Computed values

[PBEsol ΔSCF on r2SCAN+rVV10 geometries] bare β-Ga2O3(010), surface Ga atom (bonded to 5 O; 1.7 Å below the adsorbate-free surface's top heavy atom) beside reacted AlCl3 (split into AlCl2 (on Ga and O) and Cl (on Ga)), coverage 0.73 per nm² (remark: its lab check passed, but had no case like this; the surface is metastable, as it has a lower form; its calibration, in a metal, may not carry over; other products may be lower): BE(Ga 2p3/2) relative to E_vac of the surface prior to adsorption (single-line experimental calibration) = 1123.42 eV
[HSE06 ΔSCF on r2SCAN+rVV10 geometries] clean (110)-oriented GaAs surface, surface Ga atom (bonded to 3 As, and to O of the adsorbate; 0.5 Å below the adsorbate-free surface's top heavy atom) beside intact adsorbed H2O2, coverage 0.74 per nm² (remark: its lab check passed, but had no case like this; its calibration, in a metal, may not carry over; at best metastable, as a reacted form is lower): BE(Ga 2p3/2) relative to E_vac of the surface prior to adsorption (single-line experimental calibration) = 1122.06 eV
[PBEsol ΔSCF on r2SCAN+rVV10 geometries] clean (10-10)-oriented GaN surface, surface Ga atom (bonded to 3 N, and to F of the adsorbate; 0.1 Å below the adsorbate-free surface's top heavy atom) beside intact adsorbed MoF6, coverage 1.01 per nm² (remark: its lab check passed, but had no case like this; its calibration, in a metal, may not carry over): BE(Ga 2p3/2) relative to E_vac of the surface prior to adsorption (single-line experimental calibration) = 1121.91 eV
[r2SCAN ΔSCF on r2SCAN+rVV10 geometries] clean W(110), Ga atom (bonded to 3 C, and to 3 W of the surface) of intact adsorbed GaMe3, coverage 0.88 per nm² (remark: its lab check passed, but had no case like this; its calibration, in a metal, may not carry over; at best metastable, as a reacted form is lower): Ga 2p3/2 core-level binding energy (CLBE, Fermi-level reference, aligned to one measured peak) = 1116.14 eV
[HSE06 ΔSCF on r2SCAN+rVV10 geometries] hydroxylated SnO2(110) surface of rutile carrying 4.7 terminal plus 4.7 bridging OH per nm², Ga atom (in C4H10Ga; bonded to 2 C, and to 2 O of the surface) of the adsorbed product of the step O-H* + GaEt3 → O-GaEt2* + C2H6, coverage 0.78 per nm² (remark: its lab check passed, but had no case like this; its calibration, in a metal, may not carry over; the product may have lower forms): BE(Ga 2p3/2) relative to E_vac of the surface prior to adsorption (single-line experimental calibration) = 1122.12 eV
[PBEsol ΔSCF on r2SCAN+rVV10 geometries] α-cristobalite SiO2(101) with 4.9 single silanols per nm², Ga atom (bonded to O and 2 C, and to O of the surface) of intact adsorbed GaMe2(OiPr), coverage 0.61 per nm² (remark: its lab check passed, but had no case like this; its calibration, in a metal, may not carry over): BE(Ga 2p3/2) relative to E_vac of the surface prior to adsorption (single-line experimental calibration) = 1122.91 eV
[PBEsol ΔSCF on r2SCAN+rVV10 geometries] Si0.5Ge0.5(100)-(2×1), with one H on each dimer atom, Ga atom (in Cl3Ga; bonded to 3 Cl, and to Ge of the surface) of reacted GaCl3 (inserted into a surface Ge-Si bond), coverage 0.82 per nm² (remark: its lab check passed, but had no case like this; one random arrangement of the alloy; its calibration, in a metal, may not carry over; other products may be lower): BE(Ga 2p3/2) relative to E_vac of the surface prior to adsorption (single-line experimental calibration) = 1122.22 eV